{"formula": "tetragonal Rh₂AgSn₂", "sg": "P4/mbm", "xc": "MACE-MPA-0 (machine-learned potential)", "remark": "without LO-TO splitting", "highest zone-center phonon [cm-1]": 211}
{"formula": "Mg2Cd3STe4", "sg": "Cm", "xc": "GGA-PBEsol", "remark": "without LO-TO splitting", "highest zone-center phonon [cm-1]": 298}
{"formula": "rhombohedral TiV₂C₂", "sg": "R3̄m", "xc": "GGA-PBEsol", "remark": "without LO-TO splitting", "highest zone-center phonon [cm-1]": 678}
{"formula": "LaPt3Sb", "sg": "I4mm", "xc": "GGA-PBEsol", "remark": "without LO-TO splitting", "highest zone-center phonon [cm-1]": 232}
{"formula": "monoclinic Pt₅Cu", "sg": "C2/m", "xc": "MEAM (force field)", "remark": "without LO-TO splitting", "highest zone-center phonon [cm-1]": 192}
{"formula": "trigonal Ca₂MgS₃", "sg": "P3̄m1", "xc": "GGA-PBEsol", "remark": "without LO-TO splitting", "highest zone-center phonon [cm-1]": 342}
{"formula": "rhombohedral Ta₂RuCoSi₂", "sg": "R3̄m", "xc": "GGA-PBEsol", "remark": "without LO-TO splitting", "highest zone-center phonon [cm-1]": 330}
{"formula": "triclinic RbGaF₃", "sg": "P1̄", "xc": "GGA-PBEsol", "remark": "without LO-TO splitting", "highest zone-center phonon [cm-1]": 569}